Simulation summary

Task: estimate the LDA result for Cd3 Mg1 in P6_3/mmc.
Answer: net spin moment 0.0 Bohr magnetons per atom

Task: estimate the r²SCAN+rVV10 result for In3Se4 in P-43m.
Answer: net spin moment 0.0 Bohr magnetons per atom

Q: What does r²SCANh give for O4 Sr1 Te1 in Pbcn?
A: The net spin moment is 0.0 Bohr magnetons per atom.

Q: What does r2SCAN give for In1 K2 Sb1 in Pbcm?
A: The net spin moment is 0.0 Bohr magnetons per atom.

Task: estimate the r²SCAN+rVV10 result for LiCa2CuN2 in P42/mnm.
Answer: net spin moment 0.0 Bohr magnetons per atom

Task: estimate the r2SCAN result for Ge2 Hf1 O6 in C2/c.
Answer: net spin moment 0.0 Bohr magnetons per atom

Task: estimate the r²SCAN+rVV10 result for Sr2ZnAl in Amm2.
Answer: net spin moment 0.0 Bohr magnetons per atom

Q: What does r2SCAN give for Ca1 F6 Mg2 in P4_2/mnm?
A: The net spin moment is 0.0 Bohr magnetons per atom.